First-principles data

AlInBi₂Se₆ (No. 160) by optB86b-vdW => heat of formation -0.5 eV per atom
Suzuki-type MgLi₆Br₈ by DFT-r2SCAN => heat of formation -1.7 eV per atom
Ba₂TeO₅ (No. 15) by DFT-r2SCAN => heat of formation -2.3 eV per atom
Cu₆Sr₂P₅ (No. 139) by r2SCAN+rVV10 => heat of formation -0.5 eV per atom
Li₂B₂C (No. 8) by r2SCAN+rVV10 => heat of formation -0.3 eV per atom
HgWO4 (C2/c) by DFT-r2SCAN => heat of formation -1.7 eV per atom [experiment: formation enthalpy = -937 kJ/mol (298 K)]
rhombohedral AlF₃ by DFT-r2SCAN => heat of formation -3.9 eV per atom [experiment: formation enthalpy = -1505 kJ/mol (298 K)]
Sn₂RbCsBr₆ (No. 38) by r2SCAN+rVV10 => heat of formation -1.3 eV per atom
K3NaAu2P2 (P21/m) by r2SCAN+rVV10 => heat of formation -0.6 eV per atom
Nb₃Y₂Ge₄ (No. 14) by DFT-r2SCAN => heat of formation -0.8 eV per atom
Cs2Pt3Te2Se2 (R3m) by DFT-PBE => heat of formation -0.7 eV per atom
VHfSb (No. 139) by DFT-r2SCAN => heat of formation -0.4 eV per atom
Pd₃SrH (No. 221) by DFT-r2SCAN => heat of formation -0.4 eV per atom
Sn₃KSbTe₅ (No. 160) by r2SCAN+rVV10 => heat of formation -0.4 eV per atom
GaRhTiMg (No. 216) by r2SCAN+rVV10 => heat of formation -0.6 eV per atom
MgLi₂F₄ (No. 55) by DFT-r2SCAN => heat of formation -3.4 eV per atom
Ga3AlS4 (P21/m) by DFT-r2SCAN => heat of formation -0.8 eV per atom
W₂HgAsS₃ (No. 187) by DFT-r2SCAN => heat of formation -0.5 eV per atom
ScNaF₄ (No. 140) by DFT-r2SCAN => heat of formation -3.8 eV per atom
ordered CuTe₀.₂₅S₀.₇₅ (No. 166) by r2SCAN+rVV10 => heat of formation -0.2 eV per atom
TaRb₃S₄ (No. 62) by r2SCAN+rVV10 => heat of formation -1.5 eV per atom
Rb₃P₄F₃ (No. 10) by r2SCAN+rVV10 => heat of formation -1.7 eV per atom
YbB2 (P6/mmm) by DFT-r2SCAN => heat of formation -0.5 eV per atom
RaSn2P2 (Pnma) by DFT-r2SCAN => heat of formation -0.5 eV per atom
AgPO₃ (No. 14), spin polarization neglected by r2SCAN+rVV10 => heat of formation -1.7 eV per atom
Na₃LiS₂O₈ (No. 164) by r2SCAN+rVV10 => heat of formation -2.0 eV per atom
CdCa₂Sr (No. 63) by DFT-PBEsol => heat of formation -0.2 eV per atom
SnPO3F (Pnma) by r2SCAN+rVV10 => heat of formation -2.2 eV per atom
AlTlS₂ (No. 119) by r2SCAN+rVV10 => heat of formation -1.0 eV per atom
NbTiO₃N (No. 44) by DFT-r2SCAN => heat of formation -2.6 eV per atom
Ga₄Cu₃AsSe₆ (No. 146) by DFT-r2SCAN => heat of formation -0.6 eV per atom
Ge₅H₂I₂ (No. 164) by r2SCAN+D4 => heat of formation 0.0 eV per atom